First-principles data

When the reaction Si(CH3)2(N(C(CH3)(NCH(CH3)2))(CH(CH3)2))* → Si(CH3)(N(C(CH3)(NCH(CH3)2))(CH(CH3)2))* + CH3* on Cu(111) is calculated with optB88-vdW//rev-vdW-DF2 (remark: the same calculation in rev-vdW-DF2 missed its lab check; a lower path, on which other bonds change too, may exist; the barrier may be too low, as DFT didn't follow the whole path), the activation barrier from the adsorbed reactant is 1.61 eV.
We ran r2SCAN ΔSCF on a Zn atom (neighbours O at 1.92, 1.98, 1.99 and 2.06 Å; nearest metal Zn at 2.71 Å) in a-InGaZnO (In:Ga:Zn = 2:1:1) (non-defective cell, melt-quench realization 6) (remark: not checked against measurements; a learned potential made the glass) and found that its core-level Zn 2p binding-energy shift (relative to its element's mean in the defect-free film) is -0.02 eV.
When gaseous V(OMe)4⁻ (triplet, anion of: tetramethoxovanadium) is calculated with B2GP-PLYP-D3(BJ)//ωB97X-D3(BJ) (remark: the singlet is spin-contaminated, so the true gap is probably about twice this), the electronic energy of the singlet relative to the triplet is 0.60 eV.
When the first transition state in the aqueous cleavage of the Si-C bond of Si(OH)3-C≡CH (a cluster model of a low-k film, as made or after a plasma) by water (3 further explicit waters, in pure water, associative path; at this point: Si-O forms and 2 H transfers) is calculated with ωB97M-V/SMD//B3LYP-D4, the Si-C Wiberg bond order (bond to the leaving group) is 0.68, the intrinsic atomic orbital charge on the central Si is 1.78 e, the intrinsic atomic orbital charge on the leaving C is -0.46 e and the Si-O Wiberg bond order (forming bond) is 0.50.
When heavily doped Ge (Fd-3m) with In substituting for 1.56% of the host atoms (6.8×10²⁰ cm⁻³) (periodic arrangement of neutral dopant atoms, undoped bulk r2SCAN cell dimensions, without spin-orbit coupling, E_CBM evaluated at L) is calculated with LAK on r2SCAN geometries (remark: not checked against measurements), the shift on doping of the lowest level into which the conduction band edge splits is 0.027 eV, the spectral weight of the lowest level into which the conduction band edge splits is 83 %, the shift on doping of the second-lowest level into which the conduction band edge splits is 0.245 eV and the spectral weight of the second-lowest level into which the conduction band edge splits is 12 %.
We ran r2SCAN+rVV10 on TiBr4 adsorbed on the clean Ru(0001) surface (intact molecule, surface coverage 0.99 nm^-2) (remark: partly dissociated, with a bond stretched by over 18%) and found that its net Bader charge on the adsorbate is -0.45 e and its work function change on adsorption is -0.62 eV.
We ran B2GP-PLYP-D3(BJ)//ωB97X-D3(BJ) on the gas-phase ion-pair formation e⁻ + SnCpMe3 → SnMe3⁺ + Cp⁻ + e⁻ (remark: not checked against measurements) and found that its thermochemical threshold energy at 0 K is 7.02 eV.
When a monovacancy (V_{Ge}) in Ge (N↑ − N↓ equivalent to 1 μB at q = -1 and 2 μB at q = -2, higher-lying local minimum at q = -1) is calculated with DD-r2SCAN (remark: the spin is unsure; depends on the cell's size), the transition level above valence band (-1/-2) is 0.34 eV and the transition level below conduction band (-1/-2) is 0.36 eV.
When an isolated AlN(10-10) slab of 6 cation planes built from the P6_3mc wurtzite phase (2×1 surface unit cell, area 31 Å², H2O adsorbed on both sides, 3 on each) is calculated with one-shot HSE06 on r2SCAN+rVV10 orbitals and geometries (remark: the same calculation in r2SCAN+rVV10 missed its lab check), the surface energy (mean of both faces, relative to the crystal and free H2O at 0 K) is -1.50 J/m² and the energy change from the bare film (per H2O taken up, negative if favorable) is -2.477 eV.
We ran PBE0-D3(BJ) on gaseous TaO(OEt)3 and found that its dipole moment is 0.89 D, its HOMO energy is -8.01 eV, its theoretical HOMO-LUMO gap is 7.76 eV, its zero-point energy is 562.1 kJ/mol, its standard entropy at 298 K is 551 J/(mol K) and its harmonic wavenumber of the strongest infrared band is 1157 cm-1.
When a Zn atom (bonded to 4 O; 3.27 Å from the defect) at an O vacancy (charge +2; the missing O was bonded to 1 In and 3 Zn; nearest metals Zn at 2.2 Å, In at 2.2 Å, Zn at 2.4 Å, Zn at 2.5 Å and Zn at 3.3 Å) in a-InGaZnO4 is calculated with HSE06 on r2SCAN geometries (remark: such values missed their lab check; a learned potential made the glass), the quadrupole coupling C_Q of ⁶⁷Zn is 10.4 MHz.
We ran TASK on r2SCAN geometries on SiGe (F-43m) with C on 3.12% of the Ge sites (7.3×10²⁰ cm⁻³) (ordered alloy, periodic array of neutral dopants, at the undoped r2SCAN lattice, no spin-orbit coupling) (remark: not checked against measurements) and found that its energy of the conduction valley at L relative to the band edge (undoped host) is 0.541 eV.